Calculations on Li3YAs2 (space group P-3m1) with PET-MAD-S 1.6 (machine-learned potential) yield a cell volume per atom of 17.5 Å^3/atom.
With PBEsol+D3, we obtain for a neutral aluminum-on-arsenic antisite (Al<sub>As</sub>) (next to 1 Al and 3 B) in Al2 As4 B1 Ga1 (space group R3m) (32-atom host supercell, chemical potentials taken from the elemental phases) (remark: doubtful: it includes the strain energy of another functional's geometry) a formation energy of 1.56 eV.
With r2SCAN+SOC, we obtain for Bi1 Pt1 Se1 (space group P2<sub>1</sub>3) an average DOS within approximately ±0.4 eV of the Fermi level of 0.435 states/eV per atom.
With PET-OMat-S (machine-learned potential), we obtain for the (001) surface of Fe (space group Fm-3m) (10.2 Å film) a γ<sub>surf</sub> of 2.54 J/m2. In experiments on Fe (δ, Im-3m), the mean surface energy is 1.91 J/m² (at melting point, in argon, zero creep).
Calculations on the (001) surface of γ-MnO2 (space group C2/m) (6.0 Å film) with r2SCAN+rVV10 (remark: not the ground state) yield a CBM depth below vacuum of 6.95 eV. Experiment gives MnO2 (β, P42/mnm) an electron affinity of 5.29 eV (pyrolytic, high vacuum after heat treatment).
With r²SCAN, we obtain for a (100) thin film of As1 Co1 Hf1 Zr1 (around 10 Å in thickness, indices relative to the ordered structure's axes, outermost As exchanged for Sb) an average DOS within approximately ±0.2 eV of the Fermi level of 0.714 states/eV per atom.
Calculations on a substitutional boron impurity at the germanium site (B<sub>Ge</sub>) in rutile germanium dioxide (space group P4<sub>2</sub>/mnm) (25% B-doped) with r2SCAN+SOC yield a M<sub>tot</sub> per cell of 0.997 Bohr magnetons, a maximum atom-resolved spin moment of 0.304 Bohr magnetons and a magnitude of the largest atomic orbital magnetic moment of 0.002 Bohr magnetons.
Calculations on Co1 Fe3 Mn2 (space group P3m1) with HISS yield an average DOS within approximately ±0.4 eV of the Fermi level of 0.178 states/eV per atom, a spin polarization P close to the Fermi level of 1.54 % and a maximum atom-resolved spin moment of 3.655 Bohr magnetons.
Calculations on the (001) surface of Ba3Zn2Ge4 (space group C2/m) (8.9 Å film) with GGA-PBEsol yield an electron work function of 3.36 eV.
With BEEF-vdW, we obtain for the (001) surface of ScGe2 (space group Cmcm) (7.6 Å film) (remark: doubtful: it includes the strain energy of another functional's geometry) a γ<sub>surf</sub> of 1.06 J/m2.
Calculations on a neutral Pt-on-Co antisite (next to 6 Co, 4 Cu and 2 Pt) in Co3PtCu4 (space group P2/m) (32-atom cell, from the pure elements) with r²SCAN yield a formation energy of -0.51 eV.
Calculations on Mo10 W1(100) surface (space group C2/m) (d<sub>slab</sub> = 9.5 Å) with r²SCAN yield a γ<sub>surf</sub> of 3.27 J/m2.